Simulation summary

crystal, case, functional, remark, "core-level C 1s binding energy (from the vacuum level of the adsorbate-free surface, calibrated to one measured line) [eV]"
non-crystalline SiO2 carrying 4.1 Si-CH3 terminations per nm² of surface, "C atom (in a molecule with no bond to the surface; bonded to H and 2 N; C-N 1.32 to 1.34 Å) of intact adsorbed 1,2,4-triazole, coverage = 0.69/nm2", PBEsol ΔSCF on r2SCAN+rVV10 geometries, "its lab check passed, but had no case like this; one small patch, and a learned potential made the glass", 290.96